Simulation summary

DFT-HSE06 gives A15 Nb3Sn in Pm-3n (-1% biaxial strain in the (110) plane) a ΔE vs. the undeformed cell of -6.032 meV/atom and a mean in-plane normal stress in the tension-positive convention of -0.720 GPa. DFT-PBEsol gives monoclinic Ge₄SSeSn₄Te₆ in Pm (+2% (001) biaxial strain) a ΔE vs. the undeformed cell of 0.510 meV/atom and a mean in-plane normal stress in the tension-positive convention of 0.655 GPa. PET-OMat-S (machine-learned potential) predicts that trigonal Fe₂Ni in P3̄m1 (-3% (112̄0) biaxial strain) has a ΔE vs. the undeformed cell of 22.45 meV/atom and a mean in-plane normal stress in the tension-positive convention of -11.14 GPa. DFT-PBEsol predicts that Bi2O3 in P31c (-3.6% biaxial strain in the (0001) plane, other dimensions held) has a ΔE vs. the undeformed cell of 21.40 meV/atom and a mean in-plane normal stress in the tension-positive convention of -6.960 GPa. DFT-r2SCAN predicts that trigonal Al₂Ga₂NP₃ in P3m1 (uniaxially strained by -1.5% along [0001]) has a ΔE vs. the undeformed cell of 2.628 meV/atom and an applied uniaxial stress (σ > 0 for tension) of -3.091 GPa. DFT-PBEsol predicts that tetragonal As₄Ca₂Ir₃ in P4mm (uniaxially strained by +1.5% along [001]) has a ΔE vs. the undeformed cell of 1.360 meV/atom and an applied uniaxial stress (σ > 0 for tension) of 1.502 GPa. DFT-PBEsol gives tetragonal AsIrLa in I4₁md (uniaxial ε_[100] = -4.5%, ε⊥ = 0) a ΔE vs. the undeformed cell of 22.60 meV/atom and an applied uniaxial stress (σ > 0 for tension) of -7.718 GPa. DFT-PBEsol gives monoclinic Au₂Bi₂In in P2₁/m (-1.6% (100) biaxial strain) a ΔE vs. the undeformed cell of 3.688 meV/atom and a mean in-plane normal stress in the tension-positive convention of -1.067 GPa. SevenNet-l3i5 (machine-learned potential) gives monoclinic HfNiSi₃ in P2/m (-0.8% (100) biaxial strain) a ΔE vs. the undeformed cell of 1.279 meV/atom and a mean in-plane normal stress in the tension-positive convention of -1.709 GPa. CHGNet 0.3.0+D3(BJ) (machine-learned potential) predicts that NiAs-type BaO in P63/mmc (-2.4% biaxial strain in the (11-20) plane) has a ΔE vs. the undeformed cell of 7.701 meV/atom and a mean in-plane normal stress in the tension-positive convention of -2.422 GPa. CHGNet 0.3.0 (machine-learned potential) predicts that orthorhombic C₅Mo₃VW in Amm2 (uniaxially strained by -2% along [001]) has a ΔE vs. the undeformed cell of 3.465 meV/atom and an applied uniaxial stress (σ > 0 for tension) of -5.329 GPa. PET-OMat-S (machine-learned potential) predicts that hexagonal As₂CuLaNaNi in P6̄m2 (-0.8% (0001) biaxial strain) has a ΔE vs. the undeformed cell of 1.511 meV/atom and a mean in-plane normal stress in the tension-positive convention of -1.495 GPa.